Simulation summary

Calculations on a threefold-coordinated N with a dangling bond (bonded to two Ga and one Al) near Si3N4/Al0.25Ga0.75N interfaces on polar Al0.25Ga0.75N faces (0.8 Å into the Al0.25Ga0.75N from interface 2, the N face, (000-1), of Al0.25Ga0.75N against Si3N4, total charge 0, reaction: N-H + H′2 → N-H′ + HH′) with r2SCAN (remark: one path at one site in one model; not checked against measurements) yield an energy of the initial state relative to the neutral passivated site alone and H2 in the gas of 0.14 eV and an energy of the final state relative to the neutral passivated site alone and H2 in the gas of 0.14 eV. Calculations on a gain peak (mostly the antisymmetric deformation of CH3 bonded to N; the lower in wavenumber of 2 such) in the infrared difference spectrum (after less before, reacting groups only, field normal to the surface, 20 cm-1 line width) of the step O-H* + Hf(NMe2)4 → O-Hf(NMe2)3* + HNMe2 on Si0.5Ge0.5(100), with OH on each dimer's Si and H on its Ge, on alternate sides of the row (1.2 nm² cell) with r2SCAN+rVV10 (remark: one random arrangement of the alloy; the product may have lower forms) yield a harmonic wavenumber of 1448 cm-1.